Computed values

InAlPSb in P21/m, no. 11
functional: r²SCAN+SOC
N(E) within ~0.2 eV of EF: 0.297 states/eV per atom

CsK2At3(10-10) surface in P-3m1, no. 164, 9.0 Å thick layer
functional: PET-MAD-S 1.6+D3(BJ) (machine-learned potential)
surface energy σ: 0.26 J m⁻²

titanium copper germanide (Ti3Cu4Ge2) in P-62m, no. 189, (10-10) surface, 21.2 Å thick layer
functional: PBEsol
electron work function: 3.76 eV

strontium technetium oxide (SrTcO3) in C2/m, no. 12
functional: r²SCAN+D3(BJ)-ATM
V/N: 14.9 Å³ per atom

MgTaIrZn intermetallic in F-43m, no. 216, (110) surface, 4.4 Å thick layer
functional: r²SCAN
calculated electronic band gap: 0.00 eV

ordered CaGa1.5Al0.5 in Cm, no. 8
functional: r²SCAN+D3(BJ)
N(E) within ~0.2 eV of EF: 0.289 states/eV per atom

Sc3As2S, film with its surfaces parallel to the (10-10) planes, ~10 Å thick ({211} of the parent cubic lattice), outermost Sc replaced by Bi
functional: EV93
N(E) within ~0.2 eV of EF: 0.270 states/eV per atom

scandium hafnium nitride (Sc2Hf2N3) in C2/m, no. 12, (110) surface, 9.1 Å thick layer
functional: HSE06
electron work function: 3.52 eV